crystal; space group; case; method; remark; relative energy taking the P4/mmm atomic ordering with 33% unlike-species pairs as zero [meV per atom]
RuCoAl2; P4/mmm; P4/mmm configuration, 67% heteroatomic pairs; PBEsol; -; -11.15
Hf2MnCo; I4/mmm; -; r²SCAN; doubtful: it includes the strain energy of another functional's geometry; -1.177
BaSrHf2O6; P4/mmm; P4/mmm configuration, 67% heteroatomic pairs; PBE; doubtful: it includes the strain energy of another functional's geometry; 2.423
KLaTi2O6; P4/mmm; P4/mmm configuration, 67% heteroatomic pairs; LDA; -; 19.99